PET-MAD-S 1.6 (machine-learned potential) run on AlIn₄P₄Sb in R3m finished: enthalpy of formation = -0.36 eV/atom
LDA run on ScLaO₃ in P6̄m2 (remark: doubtful: it includes the strain energy of another functional's geometry) finished: enthalpy of formation = -3.49 eV/atom